Computed values

the reaction H2* → 2 H* on Mo(110) precovered with 7.1 F per nm², 1.12 nm² cell by rev-vdW-DF2 (remark: this method missed its lab check on clean surfaces' barriers; the saddle has no imaginary mode on a rigid slab; the saddle is mainly another motion than the bond's breaking) -> Ea,rev (from separately adsorbed products) 0.87 eV, ETS − E(gas-phase reactant) -0.02 eV, change in transition-state energy from the clean surface, with both energies relative to the gas 0.32 eV